Simulation summary

monoclinic HfO2 [P21/c], Sn-W pair (Sn_Hf–W_Hf), charge -2, spin 1, about C1 symmetry, nucleus: Hf with 7 O at 2.04 to 2.24 Å, 3.39 Å from the atom with the most spin by HSE06 (remark: hardly checked against measurements for such a metal; the isotropic part lacks core polarization) -> ¹⁷⁷Hf principal hyperfine coupling constant (smallest in magnitude) 8.52 MHz, intermediate-magnitude principal value of the ¹⁷⁷Hf hyperfine tensor 8.98 MHz, largest-magnitude principal value of the ¹⁷⁷Hf hyperfine tensor 9.53 MHz